{"compound": "NbRhCoAl", "space_group": "P4mm", "method": "GGA-PBE", "energy of formation [eV per atom]": -0.55}
{"compound": "NiCu2Al", "space_group": "F-43m", "method": "GGA-PBE", "remark": "doubtful: it includes the strain energy of another functional's geometry", "energy of formation [eV per atom]": -0.25}
{"compound": "ScCu2", "space_group": "I4/mmm", "method": "PET-OMAD-S (machine-learned potential)", "energy of formation [eV per atom]": -0.25}
{"compound": "ZrWTi2C4", "space_group": "I-4m2", "method": "r²SCAN", "energy of formation [eV per atom]": -0.77}